{"compound": "InIrF₆", "space_group": "C2/m, No. 12", "method": "r²SCAN+rVV10", "first-order pressure coefficient of the electronic gap [meV/GPa]": 3.1, "calculated hydrostatic deformation potential of the gap (dE_g/dlnV) [eV]": -0.12, "calculated derivative of the smallest direct gap with respect to ln V [eV]": -0.12, "B [GPa]": 39.6}
{"compound": "Ba₂Sc₂O₅", "space_group": "Pnma, No. 62", "method": "r²SCAN + spin-orbit coupling", "hole-band spin splitting [meV]": 0.00, "k-linear spin-splitting coefficient of the valence band [eV Å]": 0.00, "spin-splitting energy ΔE (CB) [meV]": 0.00, "spin-splitting parameter α of the conduction band [eV Å]": 0.00}
{"compound": "YV₂Ga₄", "space_group": "I4/mmm, No. 139", "method": "r²SCAN", "4p orbital population per Ga atom (occupied states)": 2.3, "occupied Ga 4p band center relative to the Fermi level [eV]": -3.41}
{"compound": "BaAlSbSe₄", "space_group": "P2₁/m, No. 11", "method": "r²SCAN+rVV10", "effective electron mass in the b direction [m₀]": 0.44, "electron effective mass along a direction 13° from [101] [m₀]": 1.1, "electron effective mass along a direction 2° from [10−1] [m₀]": 3.5}
{"compound": "C₁₀H₁₈Cl₃EuN₂O₅", "space_group": "P-1, No. 2", "method": "r²SCAN+rVV10", "E_f [eV atom⁻¹]": -0.66}
{"compound": "Y6NiPd", "space_group": "Pmc21", "method": "r²SCAN", "μ_Ni [μ_B]": 0.08, "μ_Pd [μ_B]": 0.04}
{"compound": "scheelite LiHoF₄", "method": "HSE06", "remark": "4f levels left out", "calculated smallest direct band-gap energy Eg,dir [eV]": 10.28}
{"compound": "Ta₂NbSe₆", "space_group": "C2/m, No. 12", "method": "r²SCAN+rVV10", "imaginary part of the interband dielectric function at 0.5 eV": 14, "imaginary part of the interband dielectric function at 0.75 eV": 14, "imaginary part of the interband dielectric function at 1 eV": 17, "imaginary part of the interband dielectric function at 1.25 eV": 12, "imaginary part of the interband dielectric function at 1.5 eV": 12, "imaginary part of the interband dielectric function at 2 eV": 11}